{"compound": "K2Mn(PO4)2", "space_group": "No. 147", "method": "r2SCAN+U", "effective density of valence states at 300 K [per cm³]": 2.4e+21, "distance to the next valence band of its spin [eV]": 0.00, "distance to the valence top of the other spin [eV]": 0.03}
{"compound": "EuRhF6", "space_group": "Fm-3m", "method": "DFT-r2SCAN", "effective density of valence states at 300 K [per cm³]": 2.9e+21, "distance to the next valence band of its spin [eV]": 0.00, "distance to the valence top of the other spin [eV]": 0.12}
{"compound": "TlMoCl5", "space_group": "No. 2", "method": "r2SCAN+U+rVV10", "effective density of valence states at 300 K [per cm³]": 8.6e+19, "distance to the next valence band of its spin [eV]": 0.01, "distance to the valence top of the other spin [eV]": 0.69}
{"compound": "C22H26Br2CuN2O4", "space_group": "No. 2", "method": "r2SCAN+rVV10", "effective density of valence states at 300 K [per cm³]": 4.8e+20, "distance to the next valence band of its spin [eV]": 0.00, "distance to the valence top of the other spin [eV]": 0.07}